Simulation summary

When one impact of a neutral 25 eV Ar atom on α-quartz SiO2(0001) with 9.7 geminal silanols per nm² after 9.7 OH per nm² were exchanged for Cl (at normal incidence onto a 0 K slab, aimed 0.1 Å from the highest Si, flight line 1.31 Å from Cl (height 1.5 Å above the top) and 0.10 Å from Si (at the top)) is calculated with r2SCAN molecular dynamics (remark: not checked against measurements; one trajectory, not a mean), the final kinetic energy of the scattered Ar atom is 2.80 eV, the kinetic energy of reflected argon normalised to its impact energy (E/E0) is 11.2 %, the polar emission angle of reflected argon, measured from the target normal is 30 ° and the change in flight direction of the Ar projectile on reflection is 150 °.
When one impact of a neutral 25 eV Ar atom on TiN(111), with a full layer of NH in the places of the next N (incident along the normal, on a line that passes 1.44 Å from H 1.0 Å above the top and 1.54 Å from H 1.0 Å above the top, slab at 0 K) is calculated with r2SCAN molecular dynamics (remark: not checked against measurements; one trajectory, not a mean), the final kinetic energy of the scattered Ar atom is 3.77 eV, the kinetic energy of reflected argon normalised to its impact energy (E/E0) is 15.1 %, the polar emission angle of reflected argon, measured from the target normal is 10 ° and the change in flight direction of the Ar projectile on reflection is 170 °.
We ran r2SCAN molecular dynamics on one impact of a neutral 35 eV Ar atom on amorphous Al2O3 (bare surface) (at normal incidence, lateral offsets 0.79 Å from O (0.6 Å down from the top) and 0.88 Å from Al (1.2 Å down from the top), surface at 0 K) (remark: not checked against measurements; one trajectory, not a mean; a learned potential made the glass) and found that its final kinetic energy of the scattered Ar atom is 1.98 eV, its kinetic energy of reflected argon normalised to its impact energy (E/E0) is 5.6 %, its polar emission angle of reflected argon, measured from the target normal is 46 ° and its change in flight direction of the Ar projectile on reflection is 134 °.